First-principles data

Formula & Symmetry & Method & Result \\
\hline
BiMg2O6P & Pnma, #62 & r²SCAN & stiffness coefficient c44 54.8 GPa; stiffness coefficient c55 40.3 GPa; stiffness coefficient c66 33.4 GPa \\
SrCaCrF7 (strontium calcium chromium fluoride) & Pnma, #62 & r2SCAN+U & stiffness coefficient c11 115 GPa; stiffness coefficient c12 24.8 GPa; stiffness coefficient c13 46.6 GPa; stiffness coefficient c22 142 GPa; stiffness coefficient c23 40.5 GPa; stiffness coefficient c33 144 GPa \\
AsOF & Cc & r2SCAN+rVV10 & stiffness coefficient c11 47.0 GPa; stiffness coefficient c12 1.2 GPa; stiffness coefficient c13 2.4 GPa; stiffness coefficient c22 24.3 GPa; stiffness coefficient c23 12.3 GPa; stiffness coefficient c33 60.9 GPa \\
KPbLaBr6 & P-31c & r2SCAN+rVV10 & stiffness coefficient c11 27.0 GPa; stiffness coefficient c12 17.8 GPa; stiffness coefficient c13 11.7 GPa; stiffness coefficient c33 15.6 GPa; stiffness coefficient c44 5.9 GPa; stiffness coefficient c15 2.2 GPa \\
Y4PtGa12 intermetallic & Im-3m, #229 & r²SCAN & stiffness coefficient c11 168 GPa; stiffness coefficient c12 48.7 GPa; stiffness coefficient c44 63.2 GPa \\
Ti2TaNb2B6 & Cmmm & r²SCAN & stiffness coefficient c11 580 GPa; stiffness coefficient c12 102 GPa; stiffness coefficient c13 151 GPa; stiffness coefficient c22 543 GPa; stiffness coefficient c23 130 GPa; stiffness coefficient c33 489 GPa \\
Y2AgIn3 intermetallic & Pmm2, #25 & r²SCAN & stiffness coefficient c11 91.6 GPa; stiffness coefficient c12 44.5 GPa; stiffness coefficient c13 42.4 GPa; stiffness coefficient c22 130 GPa; stiffness coefficient c23 50.7 GPa; stiffness coefficient c33 138 GPa \\
C11H10Cu2I2N2S & P-1 & r2SCAN+rVV10 & stiffness coefficient c24 -4.4 GPa; stiffness coefficient c25 -1.3 GPa; stiffness coefficient c26 1.3 GPa; stiffness coefficient c34 -1.0 GPa; stiffness coefficient c35 1.2 GPa; stiffness coefficient c36 1.4 GPa \\